DFT results

[HSEsol] intermetallic Ni3InSn5 [No. 191], neutral N in an interstitial position (N(i)), supercell of 27 atoms: density of states within about 0.4 eV of the Fermi energy = 0.394 states/eV per atom
[DFT (PBEsol)] intermetallic NbIrNiZn [No. 119], Al dopant on a Ni site (AlNi), sublattice concentration 1/8: density of states within about 0.4 eV of the Fermi energy = 0.565 states/eV per atom
[DFT (PBEsol)] Ca2MgPt4Si3 (calcium magnesium platinum silicide) [No. 115], In dopant on a Si site (InSi) (4-fold site), sublattice concentration 1/12: density of states within about 0.4 eV of the Fermi energy = 0.489 states/eV per atom
[r2SCAN meta-GGA] intermetallic Ir5Al [No. 65], Fe dopant on an Ir site (FeIr) (site 1 of 3), sublattice concentration 1/30: density of states within about 0.4 eV of the Fermi energy = 0.828 states/eV per atom, spin polarisation near the Fermi level = 2.39 %, total magnetic moment per cell = 2.912 Bohr magnetons, maximum spin magnetic moment on a single atom = 3.130 Bohr magnetons
[DFT (PBEsol)] B20 PtAl, Ge dopant on an Al site (GeAl), sublattice concentration 1/16: density of states within about 0.4 eV of the Fermi energy = 0.125 states/eV per atom
[DFT (PBEsol)] intermetallic HfTiZn2 [No. 225], neutral Zn-site vacancy (VZn), supercell of 32 atoms: density of states within about 0.4 eV of the Fermi energy = 0.754 states/eV per atom
[vdW-DF-C09] La5CoSn [P4/mmm], Au substituting for Co, 1 in 4: density of states within about 0.4 eV of the Fermi energy = 1.194 states/eV per atom
[HSE06 hybrid DFT] ScMnAsO [No. 129]: density of states within about 0.4 eV of the Fermi energy = 0.188 states/eV per atom, spin polarisation near the Fermi level = -6.28 %, maximum spin magnetic moment on a single atom = 4.181 Bohr magnetons